DFT results

1. GaIn$_4$N$_6$Y in Cm: PET-MAD-S 1.6 (machine-learned potential) Voigt–Reuss–Hill shear modulus 53.22 GPa, VRH-averaged elastic modulus E 141.3 GPa, VRH Poisson's ratio 0.328, polycrystalline longitudinal sound velocity 5.706 km/s, S-wave velocity of the polycrystalline material 2.889 km/s, elastic-constant Debye temperature T$_D$ 388.9 K
2. ordered Ga$_{0.5}$Al$_{0.5}$As$_{0.5}$Sb$_{0.5}$ in R3m, +2% biaxial strain in the (0001) plane: PBE elastic strain energy 7.816 meV atom⁻¹, mean in-plane normal stress in the tension-positive convention 2.337 GPa